DFT results

Formula & Symmetry & Theory & Result \\
\hline
Cs3NaNp2Te6 & C2/m & r2SCAN+rVV10 & principal component of the electric field gradient at the sodium site 0.198 ×10²¹ V/m²; EFG asymmetry parameter η at the Na site 0.69; magnitude of the Na quadrupole coupling constant 0.498 MHz; highest-frequency Na NQR line 0.268 MHz \\
Ba2CClIN2 & Cm & r2SCAN+rVV10 & mean net atomic charge of Ba from Bader analysis 1.58 e; mean net atomic charge of C from Bader analysis 1.68 e; mean net atomic charge of N from Bader analysis -1.63 e; mean net atomic charge of I from Bader analysis -0.76 e; mean net atomic charge of Cl from Bader analysis -0.82 e \\
PdPt3In & Pnma & r2SCAN meta-GGA & principal component of the electric field gradient at the palladium site -2.37 ×10²¹ V/m²; EFG asymmetry parameter η at the Pd site 0.36; magnitude of the Pd quadrupole coupling constant 37.9 MHz; highest-frequency Pd NQR line 11.1 MHz; principal component of the electric field gradient at the indium site -1.55 ×10²¹ V/m²; EFG asymmetry parameter η at the In site 0.01 \\
Rb3PuO4(OH)2·H2O & P21/c & r2SCAN+U & Rb 4p electron count per atom (filled states) 6.0; mean energy of the filled rubidium 4p states measured from the valence band edge -9.11 eV; Pu 6d electron count per atom (filled states) 1.7; mean energy of the filled plutonium 6d states measured from the valence band edge -3.09 eV; Pu 5f electron count per atom (filled states) 4.8; mean energy of the filled plutonium 5f states measured from the valence band edge -1.54 eV \\
CaSbAsO6 & P-31c & r2SCAN meta-GGA & As 4p electron count per atom (filled states) 1.1; mean energy of the filled arsenic 4p states measured from the valence band edge -4.87 eV; O 2p electron count per atom (filled states) 5.0; mean energy of the filled oxygen 2p states measured from the valence band edge -2.08 eV \\
CHfInZr & P-3m1 & r2SCAN meta-GGA & magnitude of the Zr quadrupole coupling constant 20.8 MHz; highest-frequency Zr NQR line 6.25 MHz; principal component of the electric field gradient at the indium site -26.6 ×10²¹ V/m²; EFG asymmetry parameter η at the In site 0.00; magnitude of the In quadrupole coupling constant 497 MHz; highest-frequency In NQR line 82.8 MHz \\
K3EuSi2O7 & P63/mmc & HSE06 hybrid DFT & computed E_gap 3.51 eV \\
C10H13ClN3O3P & P-1 & r2SCAN+rVV10 & C 2p electron count per atom (filled states) 2.8; mean energy of the filled carbon 2p states measured from the valence band edge -4.94 eV; H 1s electron count per atom (filled states) 0.7; mean energy of the filled hydrogen 1s states measured from the valence band edge -5.29 eV; P 3p electron count per atom (filled states) 1.3; mean energy of the filled phosphorus 3p states measured from the valence band edge -6.40 eV \\
Al9Mn3Sr & C2/m & r2SCAN meta-GGA & strontium 4d density of states at the Fermi energy per eV per strontium atom 0.34; manganese 3d density of states at the Fermi energy per eV per manganese atom 0.65; aluminum 3p density of states at the Fermi energy per eV per aluminum atom 0.20 \\
PSb2Sc6 & P-62m & r2SCAN meta-GGA & reflectance trough wavelength 500 nm; dip reflectivity R_dip 34 % \\
Pd2ScSn2Ta & Pmn21 & r2SCAN meta-GGA & elastic tensor component C11 214 GPa; elastic tensor component C12 77.3 GPa; elastic tensor component C13 98.7 GPa; elastic tensor component C22 211 GPa; elastic tensor component C23 98.0 GPa; elastic tensor component C33 191 GPa \\
CuIrNi4 & C2/m & r2SCAN meta-GGA & on-site magnetic moment m_Ir 0.64 μ_B; on-site magnetic moment m_Cu 0.08 μ_B \\
BaF6ScTl & P312 & r2SCAN shifted to the HSE06 gap & n_∞ 1.58; optical dielectric constant 2.48; refractive index at a wavelength of 589 nm 1.60; birefringence in the long-wavelength limit 0.019; birefringence at 589 nm 0.018; Abbe value 43 \\
Ag6Ba2InMg & C2/m & r2SCAN meta-GGA & CIELAB lightness L* 87; CIE a* -2; b* value 6; chroma C* 6 \\
C10H16N4O2 & P-1 & HSE06 hybrid DFT & computed direct band gap 5.35 eV; bandgap calculated with spin–orbit coupling (SOC) 5.33 eV \\
CuInMg4 & C2/c & r2SCAN meta-GGA & mean Bader atomic volume of magnesium 9.0 Å³; mean Bader atomic volume of copper 36.2 Å³; mean Bader atomic volume of indium 52.1 Å³ \\
AuBaSr & I4mm & r2SCAN+rVV10 & principal component of the electric field gradient at the barium site -3.15 ×10²¹ V/m²; EFG asymmetry parameter η at the Ba site 0.00; magnitude of the Ba quadrupole coupling constant 18.0 MHz; highest-frequency Ba NQR line 8.98 MHz; principal component of the electric field gradient at the strontium site 1.60 ×10²¹ V/m²; EFG asymmetry parameter η at the Sr site 0.00 \\
C4H20FO4P & I41/a & r2SCAN+rVV10 & rate of change of the band gap with pressure 188 meV/GPa; computed bandgap volume deformation potential α_V -3.54 eV; computed hydrostatic deformation potential of the lowest direct gap (dE/d ln V) -3.89 eV; bulk modulus B 18.9 GPa \\
C13H20Cl2N2Ru & Cc & r2SCAN+rVV10 shifted to the HSE06 gap & optical absorption edge at 1 μm⁻¹ (direct transitions only) 4.66 eV; computed onset energy in excess of the band gap E_g 0.67 eV; optical absorption edge at 10 μm⁻¹ (direct transitions only) 5.56 eV; direct contribution to the absorption coefficient at 589 nm 0.00 per μm; maximum theoretical PV efficiency for a 0.5-micrometer-thick absorber (direct absorption only) 0.0 % \\
O12RuSm6 & R-3 & r2SCAN meta-GGA & net magnetisation without the 4f contribution 2 μB per formula unit; magnetisation excluding the 4f contribution 0.085 T \\
Bi2S8Sn3 & C2/m & r2SCAN+rVV10 & bulk modulus B 31.9 GPa \\
La2IrPt4Ga3 & P-4m2 & r2SCAN meta-GGA & principal component of the electric field gradient at the lanthanum site 3.69 ×10²¹ V/m²; EFG asymmetry parameter η at the La site 0.58; magnitude of the La quadrupole coupling constant 18.4 MHz; highest-frequency La NQR line 3.80 MHz \\
CsGeI6La & P312 & r2SCAN+rVV10 & principal component of the electric field gradient at the iodine site 19.9 ×10²¹ V/m²; EFG asymmetry parameter η at the I site 0.69; magnitude of the I quadrupole coupling constant 331 MHz; highest-frequency I NQR line 92.1 MHz \\
MoTa3W6 & P21/m & r2SCAN meta-GGA & mean net atomic charge of Ta from Bader analysis 0.73 e; mean net atomic charge of W from Bader analysis -0.38 e; mean net atomic charge of Mo from Bader analysis 0.09 e \\